First-principles data

* GdInN2 (No. 166): PET-OMat-S (machine-learned potential) formation energy per atom -0.7 eV atom⁻¹
* ZrTiGe2Si2 (No. 5): PBE formation energy per atom -0.5 eV atom⁻¹
* SrZn2Ag (P4/mmm): SevenNet-l3i5 (machine-learned potential) formation energy per atom -0.1 eV atom⁻¹
* NbWS4 (No. 8), nanosheet, layer number N = 1: vdW-DF-cx (remark: doubtful: it includes the strain energy of another functional's geometry) formation energy per atom -1.1 eV atom⁻¹
* Heusler TiRu2Al (Fm-3m): MACE-MPA-0 (machine-learned potential) formation energy per atom -0.8 eV atom⁻¹
* vacancy-ordered double perovskite Cs2PbCl6 (No. 225): PBE formation energy per atom -1.4 eV atom⁻¹
* PtNiGa2 (No. 123): MACE-MPA-0 (machine-learned potential) (remark: doubtful: it relaxed to a cell whose proportions differ from the given one's by over 8%) formation energy per atom -0.4 eV atom⁻¹
* HfZrSiGeO8 (No. 119): r2SCAN (remark: doubtful: it includes the strain energy of another functional's geometry) formation energy per atom -3.2 eV atom⁻¹
* TaNbVC2N (Pm): PET-OMat-S (machine-learned potential) formation energy per atom -0.4 eV atom⁻¹
* In4Sb3As (P-43m): PET-OMAD-S (machine-learned potential) formation energy per atom -0.1 eV atom⁻¹
* TaNbN2 (No. 187): LDA formation energy per atom -1.6 eV atom⁻¹
* Si3GeN4O2 (P1): LDA formation energy per atom -1.7 eV atom⁻¹
* TiTa7Al2C6 (No. 156): r2SCAN formation energy per atom -0.7 eV atom⁻¹
* LaNiSi (No. 109): r2SCAN formation energy per atom -0.7 eV atom⁻¹
* C14 Laves phase HfCr2: r2SCAN formation energy per atom 0.1 eV atom⁻¹
* MoSi2-type Au2Al (I4/mmm): r2SCAN (remark: doubtful: it includes the strain energy of another functional's geometry) formation energy per atom -0.3 eV atom⁻¹ [measured: Au2Al (γ): formation enthalpy = -0.3617 eV/atom]
* GeSb2SeTe3 (No. 160): r2SCAN+rVV10 (remark: doubtful: it includes the strain energy of another functional's geometry) formation energy per atom -0.1 eV atom⁻¹
* K2BiSbF12 (No. 65): PBEsol formation energy per atom -2.4 eV atom⁻¹
* WMoTe4 (Pmn21), sheet, 1 layer: r2SCAN+rVV10 (remark: doubtful: it includes the strain energy of another functional's geometry) formation energy per atom -0.1 eV atom⁻¹
* VPBr (No. 156): PBE+D3(BJ) formation energy per atom -0.4 eV atom⁻¹
* TlBiSeTe (No. 160): PBE (remark: doubtful: it includes the strain energy of another functional's geometry) formation energy per atom -0.4 eV atom⁻¹
* K8Ag2Au2Bi3Sb (No. 8): r2SCAN (remark: doubtful: it includes the strain energy of another functional's geometry) formation energy per atom -0.5 eV atom⁻¹
* In4GaAsPSb3 (No. 8): r2SCAN+rVV10 (remark: doubtful: it includes the strain energy of another functional's geometry) formation energy per atom -0.2 eV atom⁻¹
* Y3LuO3S3 (No. 6): RPBE (remark: doubtful: it includes the strain energy of another functional's geometry) formation energy per atom -2.7 eV atom⁻¹